Relaxed structures from a DFT study of Zr substituting for Al at the Σ3 (111)[1-10] symmetric tilt grain boundary in CsCl-type IrAl

They can include metastable forms and reference structures, such as a clean host or a free molecule. Learned potentials proposed many of the starting structures, and made any amorphous part.

A periodic cell (Al63Ir64Zr), relaxed in r2SCAN:
128
Lattice="11.9744 0 0 0 11.9744 0 0 0 11.9744" pbc="T T T"
Ir 5.991 5.991 -0.001
Ir 8.976 5.991 -0.001
Ir 5.99 8.976 -0.001
Ir 8.976 8.976 -0.001
Zr 1.496 1.497 1.497
Al 4.522 1.497 1.497
Al 7.483 1.497 1.497
Al 10.444 1.497 1.497
Al 1.496 4.523 1.497
Al 4.501 4.503 1.497
Al 7.483 4.492 1.497
Al 10.465 4.503 1.497
Al 1.496 7.484 1.497
Al 4.49 7.484 1.497
Al 7.483 7.484 1.497
Al 10.476 7.484 1.497
Al 1.496 10.445 1.497
Al 4.501 10.465 1.497
Al 7.483 10.476 1.497
Al 10.465 10.465 1.497
Ir 3.035 3.035 3.037
Ir 5.995 2.998 2.998
Ir 8.972 2.998 2.998
Ir 11.932 3.034 3.037
Ir 2.997 5.995 2.998
Ir 5.991 5.991 2.995
Ir 8.976 5.991 2.995
Ir 11.969 5.995 2.998
Ir 2.997 8.973 2.998
Ir 5.99 8.977 2.995
Ir 8.975 8.977 2.995
Ir 11.969 8.973 2.998
Ir 3.034 11.933 3.036
Ir 11.931 11.933 3.037
Ir 5.994 11.97 2.998
Ir 8.971 11.97 2.998
Al 1.496 1.496 4.523
Al 4.502 1.497 4.503
Al 7.483 1.497 4.491
Al 10.464 1.496 4.503
Al 1.496 4.503 4.503
Al 4.508 4.51 4.509
Al 7.483 4.494 4.493
Al 10.458 4.509 4.509
Al 1.496 7.484 4.491
Al 4.492 7.484 4.493
Al 7.483 7.484 4.492
Al 10.474 7.484 4.493
Al 1.496 10.465 4.502
Al 4.507 10.458 4.508
Al 7.483 10.474 4.493
Al 10.458 10.458 4.509
Ir 5.99 -0.001 5.992
Ir 2.997 2.998 5.996
Ir 5.991 2.994 5.992
Ir 8.976 2.994 5.992
Ir 11.97 2.998 5.996
Ir 2.994 5.991 5.992
Ir 5.989 5.99 5.991
Ir 8.977 5.99 5.991
Ir 11.973 5.991 5.992
Ir 2.994 8.977 5.991
Ir 5.989 8.978 5.99
Ir 8.976 8.977 5.991
Ir 11.973 8.976 5.992
Ir 2.997 11.97 5.996
Ir 8.975 11.973 5.992
Ir 11.969 11.97 5.996
Al 1.496 1.497 7.484
Al 4.49 1.497 7.484
Al 7.483 1.497 7.484
Al 10.476 1.496 7.484
Al 1.496 4.492 7.484
Al 4.492 4.494 7.484
Al 7.483 4.492 7.484
Al 10.474 4.493 7.484
Al 1.496 7.484 7.484
Al 4.491 7.484 7.484
Al 7.483 7.484 7.484
Al 10.476 7.484 7.484
Al 1.496 10.476 7.484
Al 4.492 10.474 7.484
Al 7.483 10.475 7.484
Al 10.474 10.474 7.484
Ir 5.99 -0.001 8.977
Ir 2.997 2.998 8.973
Ir 5.991 2.994 8.977
Ir 8.976 2.994 8.977
Ir 11.969 2.997 8.973
Ir 2.994 5.991 8.977
Ir 5.99 5.99 8.978
Ir 8.977 5.99 8.978
Ir 11.973 5.991 8.977
Ir 2.994 8.977 8.977
Ir 5.989 8.977 8.978
Ir 8.977 8.977 8.978
Ir 11.972 8.976 8.977
Ir 2.997 11.97 8.972
Ir 8.976 11.973 8.977
Ir 11.969 11.97 8.972
Al 1.496 1.497 10.445
Al 4.502 1.497 10.466
Al 7.483 1.497 10.477
Al 10.465 1.496 10.466
Al 1.496 4.503 10.466
Al 4.508 4.509 10.46
Al 7.483 4.493 10.476
Al 10.459 4.509 10.46
Al 1.496 7.484 10.478
Al 4.492 7.484 10.475
Al 7.483 7.484 10.477
Al 10.475 7.484 10.476
Al 1.496 10.465 10.466
Al 4.508 10.458 10.46
Al 7.483 10.474 10.475
Al 10.458 10.458 10.46
Ir 3.036 3.034 11.932
Ir 11.932 3.034 11.933
Ir 3.035 11.933 11.932
Ir 11.931 11.933 11.932
Ir 5.995 2.998 11.971
Ir 8.972 2.997 11.971
Ir 2.997 5.995 11.971
Ir 11.97 5.995 11.971
Ir 2.997 8.973 11.97
Ir 11.969 8.972 11.971
Ir 5.995 11.97 11.97
Ir 8.971 11.97 11.971

A periodic cell (Al63Ir64Zr), relaxed in r2SCAN with the first 20 atoms held:
128
Lattice="8.4672 0 0 4.2336 7.3328 0 0 0 28.9184" pbc="T T T"
Al 3.175 0.611 0
Al 7.409 0.611 0
Al 5.292 4.277 0
Al 9.526 4.277 0
Ir 3.175 3.055 1.289
Ir 7.409 3.055 1.289
Ir 5.292 6.722 1.289
Ir 9.526 6.722 1.289
Al 1.058 1.833 1.959
Al 5.292 1.833 1.959
Al 3.175 5.5 1.959
Al 7.409 5.5 1.959
Al 1.058 1.833 26.959
Al 5.292 1.833 26.959
Al 3.175 5.5 26.959
Al 7.409 5.5 26.959
Ir 3.175 3.055 27.63
Ir 7.409 3.055 27.63
Ir 5.292 6.722 27.63
Ir 9.526 6.722 27.63
Ir 3.175 0.611 2.963
Ir 7.409 0.611 2.963
Ir 5.292 4.278 2.962
Ir 9.525 4.278 2.963
Al 3.176 3.056 3.779
Al 7.409 3.056 3.779
Al 5.292 6.723 3.779
Al 9.526 6.723 3.779
Ir 1.059 1.834 4.652
Ir 5.293 1.834 4.652
Ir 3.176 5.501 4.652
Ir 7.409 5.5 4.652
Al 3.176 0.612 5.48
Al 7.41 0.612 5.481
Al 5.293 4.279 5.48
Al 9.527 4.279 5.48
Ir 3.177 3.057 6.364
Ir 7.41 3.057 6.365
Ir 5.293 6.724 6.365
Ir 9.528 6.724 6.365
Al 1.06 1.835 7.215
Al 5.295 1.835 7.215
Al 3.177 5.502 7.215
Al 7.411 5.502 7.213
Ir 3.178 0.612 8.065
Ir 7.411 0.613 8.069
Ir 5.296 4.28 8.065
Ir 9.527 4.28 8.065
Al 3.178 3.058 8.943
Al 7.412 3.057 8.952
Al 5.294 6.725 8.952
Al 9.53 6.725 8.952
Ir 1.064 1.838 9.779
Ir 5.293 1.837 9.779
Ir 3.178 5.5 9.779
Ir 7.412 5.502 9.777
Al 3.179 0.617 10.653
Al 7.412 0.614 10.665
Al 5.293 4.279 10.653
Al 9.531 4.279 10.653
Ir 3.18 3.059 11.476
Ir 7.412 3.055 11.47
Ir 5.292 6.727 11.469
Ir 9.533 6.727 11.469
Al 7.412 5.502 12.448
Al 5.304 1.833 12.471
Al 9.522 1.832 12.47
Al 11.647 5.512 12.472
Ir 3.18 0.579 13.15
Ir 9.5 4.299 13.149
Ir 7.414 0.616 13.18
Ir 5.326 4.298 13.151
Zr 3.179 3.058 14.459
Al 7.419 3.092 14.459
Al 5.329 6.712 14.46
Al 9.507 6.71 14.46
Ir 7.416 0.614 15.739
Ir 3.182 0.579 15.769
Ir 5.327 4.296 15.767
Ir 9.501 4.298 15.769
Al 1.057 1.831 16.448
Al 5.306 1.831 16.447
Al 3.181 5.511 16.447
Al 7.413 5.501 16.471
Ir 3.181 3.058 17.443
Ir 7.414 3.054 17.449
Ir 5.294 6.726 17.449
Ir 9.534 6.726 17.449
Al 3.18 0.616 18.266
Al 7.414 0.613 18.254
Al 5.295 4.278 18.265
Al 9.533 4.278 18.266
Ir 1.066 1.837 19.14
Ir 5.294 1.837 19.14
Ir 3.18 5.498 19.14
Ir 7.413 5.502 19.142
Al 3.179 3.057 19.976
Al 7.413 3.056 19.966
Al 5.295 6.724 19.966
Al 9.531 6.724 19.966
Ir 7.412 0.613 20.849
Ir 3.179 0.611 20.854
Ir 5.297 4.28 20.854
Ir 9.528 4.28 20.854
Al 1.061 1.834 21.703
Al 5.296 1.834 21.703
Al 3.178 5.502 21.703
Al 7.412 5.501 21.706
Ir 3.178 3.056 22.555
Ir 7.411 3.056 22.553
Ir 5.294 6.723 22.553
Ir 9.529 6.723 22.553
Al 3.177 0.612 23.439
Al 7.411 0.612 23.437
Al 5.294 4.278 23.439
Al 9.527 4.278 23.439
Ir 1.06 1.834 24.266
Ir 5.293 1.834 24.266
Ir 3.177 5.5 24.266
Ir 7.41 5.5 24.267
Al 3.176 3.056 25.14
Al 7.41 3.056 25.14
Al 5.293 6.722 25.14
Al 9.527 6.722 25.14
Ir 3.175 0.611 25.956
Ir 7.409 0.611 25.955
Ir 5.292 4.277 25.957
Ir 9.526 4.277 25.956

A periodic cell (Al63Ir64Zr), relaxed in r2SCAN with the first 20 atoms held:
128
Lattice="8.4672 0 0 4.2336 7.3328 0 0 0 28.9184" pbc="T T T"
Al 3.175 0.611 0
Al 7.409 0.611 0
Al 5.292 4.277 0
Al 9.526 4.277 0
Ir 3.175 3.055 1.289
Ir 7.409 3.055 1.289
Ir 5.292 6.722 1.289
Ir 9.526 6.722 1.289
Al 1.058 1.833 1.959
Al 5.292 1.833 1.959
Al 3.175 5.5 1.959
Al 7.409 5.5 1.959
Al 1.058 1.833 26.959
Al 5.292 1.833 26.959
Al 3.175 5.5 26.959
Al 7.409 5.5 26.959
Ir 3.175 3.055 27.63
Ir 7.409 3.055 27.63
Ir 5.292 6.722 27.63
Ir 9.526 6.722 27.63
Ir 3.176 0.611 2.964
Ir 7.409 0.611 2.964
Ir 5.292 4.277 2.963
Ir 9.526 4.278 2.964
Al 3.176 3.056 3.78
Al 7.411 3.056 3.78
Al 5.294 6.723 3.78
Al 9.527 6.722 3.779
Ir 1.06 1.834 4.654
Ir 5.294 1.833 4.653
Ir 3.176 5.5 4.653
Ir 7.411 5.5 4.653
Al 3.177 0.613 5.482
Al 7.412 0.612 5.483
Al 5.295 4.278 5.48
Al 9.528 4.278 5.482
Ir 3.177 3.056 6.366
Ir 7.414 3.056 6.366
Ir 5.296 6.724 6.366
Ir 9.529 6.723 6.366
Al 1.062 1.835 7.22
Al 5.296 1.836 7.215
Al 3.18 5.501 7.215
Al 7.412 5.501 7.215
Ir 3.178 0.614 8.071
Ir 7.416 0.614 8.072
Ir 5.297 4.279 8.061
Ir 9.53 4.276 8.071
Al 9.531 6.724 8.942
Al 3.177 3.055 8.954
Al 7.418 3.055 8.953
Al 5.298 6.729 8.953
Ir 1.065 1.836 9.807
Ir 5.298 1.841 9.773
Ir 3.186 5.499 9.773
Ir 7.41 5.499 9.773
Al 5.299 4.28 10.637
Al 3.181 0.615 10.673
Al 7.417 0.615 10.674
Al 9.533 4.279 10.673
Ir 9.533 6.725 11.429
Ir 3.211 3.075 11.484
Ir 7.388 3.075 11.484
Ir 5.299 6.693 11.484
Al 5.299 1.849 12.466
Al 3.194 5.496 12.466
Al 7.405 5.496 12.464
Zr 1.066 1.837 12.721
Ir 5.3 4.281 13.144
Ir 3.306 0.544 13.19
Ir 7.294 0.544 13.191
Ir 9.533 4.422 13.189
Al 3.286 3.12 14.533
Al 7.315 3.122 14.535
Al 5.302 6.606 14.536
Al 9.533 6.725 14.588
Ir 3.16 0.625 15.764
Ir 7.432 0.624 15.764
Ir 5.297 4.279 15.79
Ir 9.53 4.256 15.764
Al 5.296 1.83 16.439
Al 7.418 5.505 16.441
Al 11.642 5.504 16.439
Al 1.062 1.835 16.463
Ir 9.53 6.724 17.428
Ir 3.178 3.057 17.451
Ir 7.415 3.056 17.451
Ir 5.296 6.726 17.451
Al 3.176 0.615 18.261
Al 7.415 0.615 18.262
Al 5.296 4.28 18.271
Al 9.53 4.276 18.262
Ir 1.062 1.835 19.144
Ir 5.296 1.83 19.135
Ir 7.417 5.504 19.135
Ir 11.642 5.504 19.135
Al 3.178 3.057 19.968
Al 7.412 3.057 19.968
Al 5.295 6.724 19.968
Al 9.529 6.724 19.967
Ir 5.295 4.279 20.849
Ir 3.178 0.612 20.851
Ir 7.411 0.612 20.851
Ir 9.528 4.279 20.851
Al 1.061 1.835 21.704
Al 5.294 1.833 21.702
Al 3.176 5.501 21.702
Al 7.412 5.501 21.702
Ir 3.178 3.057 22.552
Ir 7.41 3.057 22.552
Ir 5.294 6.722 22.552
Ir 9.527 6.723 22.553
Al 3.177 0.612 23.437
Al 7.41 0.612 23.437
Al 5.293 4.278 23.439
Al 9.527 4.278 23.438
Ir 1.059 1.834 24.265
Ir 5.293 1.834 24.265
Ir 3.176 5.5 24.265
Ir 7.41 5.5 24.265
Al 3.176 3.056 25.14
Al 7.409 3.056 25.139
Al 5.293 6.722 25.139
Al 9.526 6.722 25.139
Ir 3.175 0.611 25.955
Ir 7.409 0.611 25.955
Ir 5.292 4.277 25.956
Ir 9.525 4.278 25.955

A slab (Al63Ir64Zr), relaxed in r2SCAN with the first 20 atoms held:
128
Lattice="8.4672 0 0 4.2336 7.3328 0 0 0 40.12" pbc="T T F"
Al 5.289 1.839 17.598
Al 9.523 1.839 17.598
Al 7.406 5.506 17.598
Al 11.639 5.506 17.598
Ir 3.172 3.061 18.259
Ir 7.406 3.061 18.259
Ir 5.289 6.728 18.259
Ir 9.523 6.728 18.259
Al 3.172 0.617 19.563
Al 7.406 0.617 19.563
Al 5.289 4.283 19.563
Al 9.523 4.283 19.563
Ir 3.172 3.061 20.841
Ir 7.406 3.061 20.841
Ir 5.289 6.728 20.841
Ir 9.523 6.728 20.841
Al 5.289 1.839 21.519
Al 9.523 1.839 21.519
Al 7.406 5.506 21.519
Al 11.639 5.506 21.519
Ir 3.172 0.62 6.494
Ir 7.406 0.62 6.494
Ir 5.289 4.286 6.494
Ir 9.523 4.286 6.494
Al 5.289 1.841 7.069
Al 9.523 1.841 7.069
Al 7.406 5.507 7.069
Al 11.64 5.507 7.069
Ir 3.172 3.063 8.055
Ir 7.406 3.063 8.055
Ir 5.289 6.729 8.055
Ir 9.523 6.729 8.055
Al 3.172 0.618 8.882
Al 7.406 0.618 8.882
Al 5.289 4.284 8.882
Al 9.523 4.284 8.882
Ir 5.289 1.84 9.762
Ir 9.523 1.84 9.762
Ir 7.406 5.507 9.762
Ir 11.64 5.507 9.762
Al 3.172 3.062 10.567
Al 7.406 3.062 10.567
Al 5.289 6.728 10.567
Al 9.523 6.728 10.567
Ir 3.172 0.618 11.479
Ir 7.406 0.618 11.479
Ir 5.289 4.284 11.479
Ir 9.523 4.284 11.479
Al 5.289 1.839 12.321
Al 9.523 1.839 12.321
Al 7.406 5.506 12.321
Al 11.64 5.506 12.321
Ir 3.172 3.061 13.176
Ir 7.406 3.061 13.176
Ir 5.289 6.728 13.176
Ir 9.523 6.728 13.176
Al 3.172 0.617 14.061
Al 7.406 0.617 14.061
Al 5.289 4.284 14.061
Al 9.523 4.284 14.061
Ir 5.289 1.839 14.891
Ir 9.523 1.839 14.891
Ir 7.406 5.506 14.891
Ir 11.64 5.506 14.891
Al 3.172 3.062 15.764
Al 7.406 3.062 15.764
Al 5.289 6.728 15.764
Al 9.523 6.728 15.764
Ir 3.172 0.618 16.582
Ir 7.406 0.618 16.582
Ir 5.289 4.284 16.582
Ir 9.523 4.284 16.582
Ir 3.172 0.616 22.522
Ir 7.406 0.617 22.522
Ir 5.289 4.283 22.521
Ir 9.522 4.283 22.522
Al 3.172 3.059 23.339
Al 7.405 3.059 23.338
Al 5.288 6.725 23.338
Al 9.523 6.725 23.338
Ir 5.289 1.837 24.214
Ir 9.522 1.837 24.214
Ir 7.405 5.503 24.216
Ir 11.639 5.504 24.214
Al 3.172 0.614 25.047
Al 7.405 0.614 25.048
Al 5.288 4.28 25.047
Al 9.523 4.28 25.047
Ir 3.172 3.057 25.928
Ir 7.405 3.056 25.927
Ir 5.287 6.724 25.927
Ir 9.524 6.724 25.927
Al 5.288 1.835 26.788
Al 9.523 1.835 26.788
Al 7.405 5.501 26.79
Al 11.639 5.5 26.788
Ir 3.172 0.612 27.633
Ir 7.405 0.611 27.642
Ir 5.288 4.277 27.633
Ir 9.523 4.277 27.633
Al 3.171 3.055 28.519
Al 7.405 3.056 28.508
Al 5.289 6.721 28.508
Al 9.521 6.721 28.508
Ir 7.405 5.498 29.348
Ir 1.062 1.836 29.352
Ir 5.28 1.836 29.352
Ir 3.171 5.489 29.352
Al 3.171 0.61 30.253
Al 7.405 0.61 30.268
Al 5.288 4.276 30.253
Al 9.522 4.276 30.253
Ir 7.405 3.059 31.02
Ir 5.293 6.716 31.02
Ir 9.517 6.716 31.02
Ir 3.171 3.054 31.089
Al 5.303 1.822 32.119
Al 9.506 1.822 32.119
Al 11.638 5.518 32.12
Al 7.405 5.498 32.158
Ir 3.171 0.619 32.763
Ir 7.405 0.61 32.772
Ir 5.279 4.271 32.763
Ir 9.53 4.271 32.763
Al 7.405 3.046 33.613
Al 5.285 6.719 33.614
Al 9.525 6.719 33.614
Zr 3.171 3.054 33.881

A slab (Al63Ir64Zr), relaxed in r2SCAN with the first 20 atoms held:
128
Lattice="8.4672 0 0 4.2336 7.3328 0 0 0 40.12" pbc="T T F"
Al 5.289 1.839 17.598
Al 9.523 1.839 17.598
Al 7.406 5.506 17.598
Al 11.639 5.506 17.598
Ir 3.172 3.061 18.259
Ir 7.406 3.061 18.259
Ir 5.289 6.728 18.259
Ir 9.523 6.728 18.259
Al 3.172 0.617 19.563
Al 7.406 0.617 19.563
Al 5.289 4.283 19.563
Al 9.523 4.283 19.563
Ir 3.172 3.061 20.841
Ir 7.406 3.061 20.841
Ir 5.289 6.728 20.841
Ir 9.523 6.728 20.841
Al 5.289 1.839 21.519
Al 9.523 1.839 21.519
Al 7.406 5.506 21.519
Al 11.639 5.506 21.519
Ir 3.337 0.522 6.448
Ir 7.24 0.522 6.448
Ir 9.522 4.472 6.45
Ir 5.288 4.285 6.5
Zr 9.522 1.838 6.783
Al 5.288 1.879 7.079
Al 3.206 5.485 7.079
Al 7.371 5.485 7.079
Ir 3.18 3.066 8.024
Ir 7.396 3.066 8.024
Ir 5.288 6.717 8.025
Ir 9.522 6.727 8.136
Al 3.161 0.622 8.86
Al 7.416 0.622 8.86
Al 5.288 4.282 8.904
Al 9.522 4.27 8.861
Ir 9.522 1.838 9.73
Ir 5.288 1.841 9.763
Ir 7.403 5.504 9.764
Ir 11.641 5.504 9.763
Al 3.171 3.06 10.564
Al 7.406 3.06 10.564
Al 5.288 6.728 10.564
Al 9.522 6.726 10.603
Ir 3.166 0.619 11.472
Ir 7.411 0.619 11.472
Ir 5.288 4.282 11.481
Ir 9.522 4.276 11.472
Al 5.289 1.839 12.322
Al 9.522 1.838 12.316
Al 7.404 5.504 12.322
Al 11.64 5.504 12.322
Ir 3.171 3.06 13.174
Ir 7.406 3.06 13.174
Ir 5.289 6.728 13.174
Ir 9.522 6.727 13.177
Al 3.17 0.618 14.06
Al 7.407 0.618 14.06
Al 5.289 4.283 14.062
Al 9.522 4.281 14.06
Ir 5.289 1.838 14.889
Ir 9.522 1.839 14.889
Ir 7.407 5.506 14.889
Ir 11.638 5.506 14.889
Al 3.172 3.061 15.764
Al 7.406 3.061 15.764
Al 5.289 6.728 15.764
Al 9.523 6.728 15.767
Ir 3.172 0.618 16.58
Ir 7.406 0.618 16.58
Ir 5.289 4.284 16.581
Ir 9.523 4.284 16.581
Ir 3.172 0.617 22.521
Ir 7.406 0.617 22.521
Ir 5.289 4.283 22.521
Ir 9.523 4.283 22.521
Al 3.172 3.06 23.339
Al 7.406 3.06 23.339
Al 5.289 6.726 23.339
Al 9.523 6.726 23.339
Ir 5.289 1.838 24.214
Ir 9.523 1.838 24.214
Ir 7.406 5.504 24.214
Ir 11.639 5.504 24.214
Al 3.172 0.615 25.048
Al 7.406 0.615 25.048
Al 5.289 4.281 25.048
Al 9.523 4.281 25.048
Ir 3.172 3.058 25.925
Ir 7.406 3.058 25.925
Ir 5.289 6.725 25.925
Ir 9.523 6.725 25.925
Al 5.289 1.836 26.792
Al 9.523 1.836 26.792
Al 7.406 5.502 26.792
Al 11.639 5.502 26.792
Ir 3.172 0.613 27.633
Ir 7.406 0.613 27.633
Ir 5.289 4.279 27.633
Ir 9.523 4.279 27.633
Al 3.172 3.057 28.51
Al 7.406 3.057 28.51
Al 5.289 6.723 28.51
Al 9.523 6.723 28.51
Ir 5.289 1.833 29.348
Ir 9.523 1.833 29.348
Ir 7.406 5.5 29.348
Ir 11.639 5.5 29.348
Al 3.172 0.612 30.261
Al 7.406 0.612 30.261
Al 5.289 4.278 30.261
Al 9.523 4.278 30.261
Ir 3.172 3.055 31.019
Ir 7.406 3.055 31.019
Ir 5.289 6.722 31.019
Ir 9.523 6.722 31.019
Al 5.289 1.835 32.159
Al 9.523 1.835 32.159
Al 7.406 5.501 32.159
Al 11.639 5.501 32.159
Ir 3.172 0.614 32.75
Ir 7.406 0.613 32.75
Ir 5.289 4.28 32.75
Ir 9.523 4.28 32.75
Al 3.172 3.054 33.624
Al 7.406 3.054 33.625
Al 5.289 6.72 33.624
Al 9.523 6.721 33.625

A slab (Al63Ir64Zr), relaxed in r2SCAN with the first 20 atoms held:
128
Lattice="8.4672 0 0 4.2336 7.3328 0 0 0 40.12" pbc="T T F"
Al 5.289 1.839 17.598
Al 9.523 1.839 17.598
Al 7.406 5.506 17.598
Al 11.639 5.506 17.598
Ir 3.172 3.061 18.259
Ir 7.406 3.061 18.259
Ir 5.289 6.728 18.259
Ir 9.523 6.728 18.259
Al 3.172 0.617 19.563
Al 7.406 0.617 19.563
Al 5.289 4.283 19.563
Al 9.523 4.283 19.563
Ir 3.172 3.061 20.841
Ir 7.406 3.061 20.841
Ir 5.289 6.728 20.841
Ir 9.523 6.728 20.841
Al 5.289 1.839 21.519
Al 9.523 1.839 21.519
Al 7.406 5.506 21.519
Al 11.639 5.506 21.519
Ir 3.172 0.62 6.494
Ir 7.406 0.62 6.494
Ir 5.289 4.286 6.494
Ir 9.523 4.286 6.494
Al 5.289 1.841 7.069
Al 9.523 1.841 7.069
Al 7.406 5.507 7.069
Al 11.639 5.507 7.069
Ir 3.172 3.063 8.055
Ir 7.406 3.063 8.055
Ir 5.289 6.729 8.055
Ir 9.523 6.729 8.055
Al 3.172 0.618 8.881
Al 7.406 0.618 8.881
Al 5.289 4.284 8.881
Al 9.523 4.284 8.881
Ir 5.289 1.84 9.761
Ir 9.523 1.84 9.761
Ir 7.406 5.507 9.761
Ir 11.639 5.507 9.761
Al 3.172 3.062 10.567
Al 7.406 3.062 10.567
Al 5.289 6.728 10.567
Al 9.523 6.728 10.567
Ir 3.172 0.618 11.479
Ir 7.406 0.618 11.479
Ir 5.289 4.284 11.479
Ir 9.523 4.284 11.479
Al 5.289 1.839 12.321
Al 9.523 1.839 12.321
Al 7.406 5.506 12.321
Al 11.639 5.506 12.321
Ir 3.172 3.061 13.176
Ir 7.406 3.061 13.176
Ir 5.289 6.728 13.176
Ir 9.523 6.728 13.176
Al 3.172 0.617 14.061
Al 7.406 0.617 14.061
Al 5.289 4.284 14.061
Al 9.523 4.284 14.061
Ir 5.289 1.84 14.89
Ir 9.523 1.839 14.89
Ir 7.406 5.506 14.89
Ir 11.639 5.506 14.89
Al 3.172 3.062 15.764
Al 7.406 3.062 15.764
Al 5.289 6.728 15.764
Al 9.523 6.728 15.764
Ir 3.172 0.618 16.582
Ir 7.406 0.618 16.582
Ir 5.289 4.284 16.582
Ir 9.523 4.284 16.581
Ir 3.173 0.617 22.522
Ir 7.406 0.617 22.522
Ir 5.289 4.283 22.52
Ir 9.523 4.283 22.521
Al 3.172 3.059 23.339
Al 7.407 3.059 23.339
Al 5.289 6.726 23.339
Al 9.523 6.726 23.339
Ir 5.289 1.837 24.214
Ir 9.523 1.837 24.214
Ir 7.407 5.504 24.213
Ir 11.639 5.504 24.213
Al 3.172 0.614 25.049
Al 7.406 0.614 25.049
Al 5.289 4.281 25.044
Al 9.523 4.281 25.049
Ir 3.173 3.058 25.925
Ir 7.406 3.058 25.925
Ir 5.289 6.724 25.925
Ir 9.523 6.725 25.927
Al 5.29 1.834 26.788
Al 9.523 1.835 26.789
Al 7.407 5.502 26.788
Al 11.639 5.502 26.788
Ir 3.172 0.612 27.637
Ir 7.407 0.613 27.637
Ir 5.29 4.278 27.627
Ir 9.523 4.277 27.636
Al 3.167 3.053 28.51
Al 7.412 3.053 28.51
Al 5.29 6.728 28.511
Al 9.523 6.722 28.519
Ir 5.29 1.831 29.343
Ir 7.408 5.5 29.343
Ir 11.639 5.5 29.343
Ir 9.523 1.833 29.364
Al 5.29 4.276 30.224
Al 3.175 0.609 30.283
Al 7.404 0.609 30.283
Al 9.523 4.28 30.283
Ir 3.208 3.075 31.029
Ir 7.371 3.075 31.029
Ir 5.29 6.679 31.031
Ir 9.523 6.721 31.038
Al 5.29 1.839 32.124
Al 3.177 5.497 32.123
Al 7.402 5.497 32.123
Zr 9.523 1.832 32.3
Ir 5.29 4.278 32.738
Ir 3.256 0.564 32.811
Ir 7.324 0.564 32.811
Ir 9.523 4.371 32.81
Al 3.271 3.109 33.677
Al 7.308 3.109 33.677
Al 5.29 6.608 33.677
Al 9.523 6.719 33.719
